Simulation summary

When the etch step (*O)2SiF2 + CH3F(g) → (*O)SiF3 + *OCH3 (CH3F breaking the Si-O back bond) on hydroxylated α-quartz SiO2(0001) (9.7 geminal silanols/nm²) (lateral cell size: 1.44 nm²) is calculated with transition-state theory on HSE06-D3(BJ)//r2SCAN+rVV10 with a ωB97M-V cluster correction (remark: r2SCAN+rVV10 missed its lab check on barriers), the common logarithm of the rate in s⁻¹ per empty site for crossing the barrier from the gas at 1 Torr and 25 °C is -49.5, the common logarithm of the rate in s⁻¹ per empty site for crossing the barrier from the gas at 1 Torr and 250 °C is -27.7, the common logarithm of the rate in s⁻¹ per empty site for crossing the barrier from the gas at 1 Torr and 600 °C is -15.9, the log10(k/s⁻¹) for barrier crossing from the adsorbed state at 25 °C is -46.0, the log10(k/s⁻¹) for barrier crossing from the adsorbed state at 250 °C is -21.8 and the log10(k/s⁻¹) for barrier crossing from the adsorbed state at 600 °C is -8.8.
We ran transition-state theory on HSE06-D3(BJ)//r2SCAN+rVV10 on the reaction Si3H8(g) → SiH(SiH3)2* + H* (dissociative adsorption) at the two atoms of the upper terrace's last dimer (bare Si and bare Si) on bare Si(001)-(2×1) surface with rebonded SB steps (4.73 nm² simulation cell) (remark: r2SCAN+rVV10 missed its lab check on barriers; the steps were kept buckled, though a level form with spins is lower in some methods) and found that its lg(r/s⁻¹) per free surface site, gas → TS, 1 Torr, 400 °C is 4.5, its lg(r/s⁻¹) per free surface site, gas → TS, 1 Torr, 600 °C is 3.7, its lg(r/s⁻¹) per free surface site, gas → TS, 1 Torr, 800 °C is 3.2, its lg(r/s⁻¹) per free surface site, gas → TS, 1 Torr, 1000 °C is 2.9, its log10(k/s⁻¹) from the adsorbed state at 400 °C is 8.4 and its log10(k/s⁻¹) from the adsorbed state at 600 °C is 9.4.
When the reaction BCl3(g) + H* → BCl2* + HCl(g) (exchange with a surface group; the two bonds swap partners) at a surface Ge atom next to Ge on Si(001) surface with a 2×1 surface unit cell and H termination (2.36 nm² simulation cell) is calculated with transition-state theory on HSE06-D3(BJ)//r2SCAN+rVV10 (remark: not checked against measurements), the lg(r/s⁻¹) per free surface site, gas → TS, 1 Torr, 400 °C is -5.7, the lg(r/s⁻¹) per free surface site, gas → TS, 1 Torr, 600 °C is -3.8, the lg(r/s⁻¹) per free surface site, gas → TS, 1 Torr, 800 °C is -2.5, the lg(r/s⁻¹) per free surface site, gas → TS, 1 Torr, 1000 °C is -1.6, the log10(k/s⁻¹) from the adsorbed state at 400 °C is 2.4 and the log10(k/s⁻¹) from the adsorbed state at 600 °C is 4.7.